crystal	symmetry	case	method	⟨d_NN⟩ [Å]	slab thickness d between the centres of the outermost atoms [Å]	shortest interatomic contact [Å]
MgZr₃Co₂	#123	(110)-oriented surface, 4.3 Å slab	PBEsol	2.523	2.429	2.412
Sc₂Pd₂Ga	#71	(001)-oriented surface, 11.5 Å slab	r2SCAN	2.650	10.37	2.571
AgAlSe₂	#84	(101)-oriented surface, 17.2 Å slab	HSE06	2.409	16.48	2.276
Pb₅SSe₂Te₂	#71	(010)-oriented surface, 9.3 Å slab	HSE06	3.020	6.480	2.840